Task: estimate the r2SCAN meta-GGA result for NiNb2B2 in P4/mbm.
Answer: net spin moment 0.00 μB per atom